{"compound": "VTaO4", "space_group": "Cmmm", "method": "BLYP", "remark": "doubtful: it includes the strain energy of another functional's geometry", "enthalpy of formation [eV per atom]": -2.8}
{"compound": "Mg2HfSiO6", "space_group": "R3", "method": "MACE-MPA-0 (machine-learned potential)", "elastic constant C44 [GPa]": 71.56, "Poisson's ratio (Voigt–Reuss–Hill average)": 0.253, "speed of sound (longitudinal, polycrystalline) [km s⁻¹]": 6.831, "polycrystalline shear wave velocity [km s⁻¹]": 3.928, "Debye temperature from elastic constants [K]": 597.6}